Calculated properties

rock-salt MgO with 1 Sc for Mg and 1 N for O in 16 formula units, lowest arrangement found, stress-free, space group I4mm; r²SCAN+rVV10 (remark: not checked against measurements); effective coordination number (ECN) of scandium 5.8; largest scandium shift from the ideal position 0.09 Å; largest oxygen shift from the ideal position 0.03 Å; largest nitrogen shift from the ideal position 0.01 Å